Computed values

Q: What does HSE give for intermetallic GdCoPb5 (P4/mmm, No. 123) (+1% biaxial strain in the (001) plane)?
A: The calculated band gap E_g is 0.00 eV.